According to r2SCAN with half a core hole, an O atom (neighbours Zn at 1.94 Å (which has 4 O), Zn at 1.95 Å (5 O), Zn at 1.96 Å (4 O), Zn at 2.04 Å (4 O)) in amorphous In-Zn oxide (In:Zn = 1:3) (defect-free, quenched sample 7, 1 eV broadening, energy scale calibrated to ZnO's measured peak) (remark: such values missed their lab check; a learned potential made the glass) has a photon energy at which the O K-edge absorption cross section first reaches 0.25 Mb of 531.90 eV, a centroid energy of the O K-edge absorption spectrum between 528 and 548 eV of 539.17 eV, a location of the 1st of 4 maxima in the O K-edge absorption cross-section of 534.3 eV, an O K-edge XAS peak position (peak 2 of 4) of 538.5 eV, an energy position of peak 3 of 4 in the O K-edge absorption spectrum of 541.1 eV and an O K-edge XAS peak position (4th of 4 peaks) of 547.3 eV.

According to r2SCAN, an O atom (bonded to 2 In and 2 Zn; 3.75 Å from the defect) at an O vacancy with one H 2.5 Å away (charge -1; as H on metal; the missing O was bonded to 2 In and 2 Zn; the metals nearest to the vacant site are In at 1.6 Å, In at 1.9 Å, In at 2.5 Å, Zn at 2.5 Å and Zn at 2.8 Å) in amorphous indium gallium zinc oxide with an atomic ratio of In:Ga:Zn = 5:1:6 (remark: such values missed their lab check; a learned potential made the glass; it may ionize in a larger cell; metals trap two of the electrons, and in HSE06 such forms are almost never as stable as charge +1; includes a lasting rearrangement of the glass) has a C_Q (e²qQ/h) of ¹⁷O of 2.98 MHz and an asymmetry η_Q of the quadrupole coupling tensor of 0.80.